Simulation summary

Formula & System & Method & Remark & Result \\
\hline
vapor-phase conversion of MoHCl$_3$ and BH$_3$ into MoH$_2$Cl$_2$ and BH$_2$Cl by exchange of ligands & - & ωB97X-D3(BJ) & - & first reactant's reacting Mo–Cl bond length 2.22 angstrom; Mo-Cl Mayer BO (reacting bond, reactant 1) 1.10; q(Mo) (Hirshfeld, reactant 1) 0.57 e; d(B–H) of the reacting bond in the second reactant 1.20 angstrom; Mayer's bond order for the reacting boron-hydrogen bond in the second-listed reactant 0.98; Hirshfeld partial charge on the B atom of the second reactant 0.18 e \\
the transition state of the gas-phase ligand exchange MoCp2Cl2 + Si2H6 → MoHCp2Cl + SiH3SiH2Cl & singlet path & ωB97X-D3(BJ) & - & Mo···Cl separation in the bond undergoing cleavage 3.17 angstrom; Mayer bond index of the breaking Mo···Cl bond 0.34; Si···H separation in the bond undergoing cleavage 1.49 angstrom; Mayer bond index of the breaking Si···H bond 0.78; Mo···H separation in the nascent bond 2.39 angstrom; Mayer bond order between the bond-forming Mo and H atoms 0.16 \\
product complex of the gas-phase ligand exchange MoCp2Cl2 + Al(CH3)3 → Mo(CH3)Cp2Cl + Al(CH3)2Cl & multiplicity: singlet & ωB97X-D3(BJ) & spin-contaminated & scissile Mo–Cl bond distance 4.10 angstrom; Mayer bond order of the reaction's scissile Mo–Cl bond 0.02; scissile Al–C bond distance 5.22 angstrom; Mayer bond order of the reaction's scissile Al–C bond 0.00; Mo-C internuclear distance for the bond formed in going from reactants to products 2.21 angstrom; Mo-C MBO (bond formed on reaction) 1.04 \\